Simulation summary

Q: What does r2SCAN give for the (111) surface of Ca2SbH (P4/nmm)?
A: The surface energy is 0.58 J/m2.